Crystal  Space group  Functional  Result
α-PbO2-type GeO₂  -  r²SCAN with HSE06 band edges  p-type doping limit above the VBM 0.89 eV; n-type pinning energy below the conduction band minimum -1.24 eV
B-type Y₂O₃  -  r²SCAN with HSE06 band edges  p-type doping limit above the VBM 1.07 eV
LiB₁₃C₂  Imma  r²SCAN with HSE06 band edges  p-type doping limit above the VBM -0.26 eV; n-type pinning energy below the conduction band minimum 1.53 eV
β-LiAsSe₂  -  r²SCAN with HSE06 band edges  p-type doping limit above the VBM 0.18 eV; n-type pinning energy below the conduction band minimum -0.18 eV
delafossite RhAgO₂  -  r²SCAN with HSE06 band edges  p-type doping limit above the VBM -1.06 eV; n-type pinning energy below the conduction band minimum 0.25 eV
diopside-type MgCaGe₂O₆  -  r²SCAN with HSE06 band edges  p-type doping limit above the VBM 1.57 eV; n-type pinning energy below the conduction band minimum 0.39 eV
Cd2Sn2SbP3  C2  r²SCAN+rVV10 with HSE06 band edges  p-type doping limit above the VBM 0.08 eV; n-type pinning energy below the conduction band minimum -0.31 eV
Sr3ZnPdO6  R-3c  r²SCAN with HSE06 band edges  p-type doping limit above the VBM 0.55 eV; n-type pinning energy below the conduction band minimum 1.04 eV
Ag2GeTe2S  Cmc21  r²SCAN+rVV10 with HSE06 band edges  p-type doping limit above the VBM -0.23 eV
Mg₂GeO₄  Imma  r²SCAN with HSE06 band edges  p-type doping limit above the VBM 2.09 eV; n-type pinning energy below the conduction band minimum 0.45 eV
yttrium molybdenum oxide Y₂Mo₃O₁₂  P4̄2₁m  r²SCAN with HSE06 band edges  p-type doping limit above the VBM 1.77 eV
HgCd2Te3  Cmc21  r²SCAN+rVV10 with HSE06 band edges  p-type doping limit above the VBM -0.25 eV; n-type pinning energy below the conduction band minimum -0.14 eV